Computed values

Calculations on AsF₆Na₃ [P2₁/c] with r2SCAN meta-GGA yield an effective mass of electrons of 1.80 m0.

Calculations on BaSi₂Y [Cmcm] with r2SCAN meta-GGA yield a mean Bader basin volume V_Bader of Ba of 31.5 Å^3, a mean Bader basin volume V_Bader of Y of 20.6 Å^3 and a mean Bader basin volume V_Bader of Si of 28.1 Å^3.

Calculations on GdNaTe₂ [R-3m] with r2SCAN+rVV10 yield a barycentre of the filled part of the Te 5p band referenced to the valence band edge Ev of -1.71 eV.

With r2SCAN meta-GGA, we obtain for LaCuPF [P4/nmm] a reflectivity at 450 nm of 45 %, a reflectivity at 550 nm of 39 %, a reflectivity at 633 nm of 39 % and a reflectivity at 650 nm of 40 %.

Calculations on NH₄BC₄N₄ [I4₁/a] with HSE06 hybrid DFT yield a theoretical Eg^dir of 7.77 eV and a theoretical band gap with SOC of 7.74 eV.

Calculations on Ba₃Ga₂In₂Pt₄ [P-3m1] with r2SCAN meta-GGA yield an ε1 at 633 nm of -3.7 and an imaginary part of the dielectric function at 633 nm of 15.

Calculations on AuGa₈Zn₂ [C2/m] with r2SCAN meta-GGA yield a theoretical band gap with SOC of 0.00 eV.

Calculations on CrS₄Te [P2/m] with r2SCAN+rVV10 yield a mean Bader basin volume V_Bader of Cr of 9.6 Å^3, a mean Bader basin volume V_Bader of Te of 17.8 Å^3 and a mean Bader basin volume V_Bader of S of 24.8 Å^3.

Calculations on BaCuGa2 [R-3m] with r2SCAN meta-GGA yield a formation energy of -0.36 eV/atom.

With r2SCAN+U, we obtain for Li₃MnO₆Rh [C2] an electric field gradient Vzz at Mn of -1.67 ×10²¹ V/m², a manganese electric field gradient (EFG) asymmetry parameter of 0.59, an absolute value of the nuclear quadrupole coupling constant of manganese of 13.4 MHz, a maximum manganese nuclear quadrupole resonance (NQR) frequency of 3.78 MHz, an electric field gradient Vzz at Rh of 15.7 ×10²¹ V/m² and a rhodium electric field gradient (EFG) asymmetry parameter of 0.01.

With r2SCAN+rVV10, we obtain for BSe₂ (boron diselenide) [P2₁/c] a minimum B–Se interatomic distance of 1.92 Å.

Calculations on C₁₉H₁₆ClNO₂ [P-1] with r2SCAN+rVV10 shifted to the HSE06 gap yield a zero-frequency electronic refractive index of 1.82, an electronic contribution to the dielectric constant of 3.31, an optical constant n at 589 nm of 1.89, a Δn(λ → ∞) of 0.344, a birefringence at a wavelength of 589 nm of 0.411 and an Abbe's number of 15.